Calculated properties

| formula | space group | functional | remark | enthalpy of formation [eV/atom] |
|---|---|---|---|---|
| SnSSe | I212121 | LDA | doubtful: it relaxed to a cell whose proportions differ from the given one's by over 8% | -0.3 |